Calculated properties

## Ca4MgIr [C2/c]
DFT-r2SCAN results
states at Fermi level with spin-orbit coupling: 0.61 per eV per atom
cohesive energy with spin-orbit coupling: 2.95 eV/atom

## MoPt4Cu [C2/m]
DFT-r2SCAN results
states at Fermi level with spin-orbit coupling: 0.71 per eV per atom

## La6Bi3Sb2Se [C2/m]
r²SCAN+rVV10 results
states at Fermi level with spin-orbit coupling: 0.25 per eV per atom

## Ca2NbIr3 [P63/mmc]
DFT-r2SCAN results
states at Fermi level with spin-orbit coupling: 0.55 per eV per atom
cohesive energy with spin-orbit coupling: 5.52 eV/atom